wet-etch step in which aqueous H3PO4 breaks the Ge-O bond of GeH(GeH3)2-OH (a cluster representing germanium), 3 additional explicit H₂O, etchant at 1 mol L⁻¹, associative reaction path by ωB97M-V/C-PCM//B3LYP-D4 (remark: this method missed its lab check; rough, as its top isn't a saddle) -> Gibbs energy barrier at 25 °C (largest rise from the reactants or any minimum reached first) 72.0 kJ/mol, log10 of the Eyring rate per bond in s⁻¹ (25 °C, 1 mol/L of etchant) 0.2
Si nitride Si-N bond cleavage by H2PO4⁻ (Si(NH2)(OH)2-NH2 cluster, aqueous phase), microsolvated by 3 extra waters, 1 mol/L etchant, associative route, not the most favorable path found by r2SCAN-D4/SMD//B3LYP-D4 (remark: this method missed its lab check; ωB97M-V's Si-N barriers are far below those from measured etch rates) -> Gibbs energy barrier at 25 °C (largest rise from the reactants or any minimum reached first) 21.3 kJ/mol